compound & symmetry & case & theory & remark & result \\
\hline
DyZn12 & #139 & (101) facet, Zn termination above 4 Zn and, on the other side, Zn termination above DyZn4 & r2SCAN meta-GGA & - & mean surface energy γ 1.08 J/m2; azimuthally averaged mean surface stress (tensile > 0) 0.7 N/m \\
ordered Mg0.25Cd0.75Se & #215 & (100) facet, a half layer of Cd termination above 2 Se & r2SCAN+rVV10 & - & surface relaxation Δz of the outer Cd atoms (relative to the slab center, outward positive) -1.34 angstrom \\
Ca2I3Br & P-3m1 & - & HSE06 hybrid DFT & - & calculated band gap of the monolayer 5.12 eV \\
NdMoO4Br & #2 & bromine vacancy (V_{Br}), Wyckoff 2i, at 0.24 0.03 0.48 in direct coordinates & DD-RSH-CAM & further charges may be stable; 4f levels left out & (+1/0) charge transition level above the VBM 2.82 eV; (+1/0) charge transition level below the CBM 1.48 eV \\
tungsten dinitride (WN2) & #227 & nitrogen self-interstitial (N_{i}) & r2SCAN with HSE06 band edges & further charges may be stable & ZPL energy for hole capture by the 0 charge state 0.75 eV; Franck–Condon relaxation energy on hole trapping by the 0 charge state 0.51 eV; mean phonon energy ħω for hole capture at q = 0 99 meV; classical barrier ΔEb for non-radiative hole capture in the 0 charge state 0.03 eV \\
LaOS & #64 & neutral oxygen vacancy (V_{O}), at the O-rich extreme & r2SCAN meta-GGA & - & ΔEf without atomic relaxation 7.01 eV; ΔM_net 0.0 μ_B \\
TmCuSn & P63/mmc & (21-30) surface, ending in Cu (out of CuSn) over Sn (out of CuSn) and 2 Tm & r2SCAN meta-GGA & - & surface relaxation Δz of the outer Cu atoms (relative to the slab center, outward positive) -0.35 angstrom \\
SrV13O18 & #1 & - & r2SCAN+U & - & calculated VBM–CBM gap 0.71 eV \\